Computed values

crystal & system & theory & remark & vacuum potential energy step change from the unmodified surface, relative to the deep-slab potential [eV] \\
\hline
hydroxylated tetragonal SrTiO$_3$(001) (SrO termination, reconstructed) with Sr-Sr bridging OH and lattice OH, after adsorbing 0.8 HCl per nm² & 1.21 nm² surface cell & RPBE//r2SCAN+rVV10 & a rebuilt layer, which a real surface needn't reach & 0.52 \\
HF/hexagonal La$_2$O$_3$(0001) at 3.3 HF nm⁻², from the clean surface & 1.20 nm² surface cell & rev-vdW-DF2//r2SCAN+rVV10 & a rebuilt layer, which a real surface needn't reach & -1.24 \\
a rearranged form of bare β-Si3N4(0001), after replacing 2 N by 3 O at 4.0 places per nm² & 1.50 nm² cell & r2SCAN+rVV10 & a rebuilt layer, which a real surface needn't reach & 0.53 \\
(2×1)-reconstructed Si(100) with one Br on every dimer atom after Br→F exchange of 0.8 per nm² & 1.18 nm² surface cell & RPBE//r2SCAN+rVV10 & r2SCAN+rVV10 missed its lab check on level shifts & 0.08 \\